Computed values

Task: estimate the PET-MAD-S 1.6 (machine-learned potential) result for a neutral Ag-on-Au antisite (next to 6 Ag and 6 Au) in Au3Ag3In2 (P2) (32-atom cell, from the pure elements).
Answer: formation enthalpy 0.0 eV

Q: What does DFT-r2SCAN give for the Nb_{Ti} defect in NaLaTi2O6 (sodium lanthanum titanate) (I-42m, no. 121) (12.5% Nb doping) (remark: doubtful: the moment doesn't fit the electron count, so bands are partly filled on this k-mesh)?
A: The net spin magnetisation per cell is 0.530 μB and the maximum site-projected spin moment is 0.072 μB.

Q: What does DFT (LDA) give for vanadium at the W position (next to 3 S and 3 Se) in S1 Se3 W2 (P3m1, no. 156) (1 out of 8) (remark: doubtful: it includes the strain energy of another functional's geometry)?
A: The ΔE_sub is -0.3 eV.

Task: estimate the DFT-PBE result for the C_{P} defect (next to 3 Al and 1 Ga) in Al3 Ga3 N4 P2 (Cm, no. 8) (1 out of 6).
Answer: net spin magnetisation per cell 0.943 μB and maximum site-projected spin moment 0.134 μB

Task: estimate the SevenNet-l3i5 (machine-learned potential) result for FeRu (C2/m).
Answer: transverse sound velocity vt of the polycrystalline aggregate 3.052 km/s and θD from the mean sound velocity 442.5 K

Q: What does DFT-PBEsol give for a (11-20)-oriented surface of C1 N2 Ti2 Zr1 (P3m1, no. 156) (4.6 Å thick film)?
A: The surface formation energy is 3.2 J m⁻².

Task: estimate the DFT-PBEsol result for the neutral v_{Ti} defect (site 2 of 3) in Ge3 Pt4 Si1 Ti4 (Amm2, no. 38) (supercell size: 24 atoms, reference: pure elements).
Answer: formation enthalpy 4.4 eV

Q: What does DFT-PBE give for the Li_{Zn} defect (site 2 of 5) in S4 Se1 Zn5 (R3m, no. 160) (20% Li doping)?
A: The calculated largest energy gap near the Fermi level is 1.678 eV and the calculated energy gap between occupied and unoccupied states is 0.000 eV.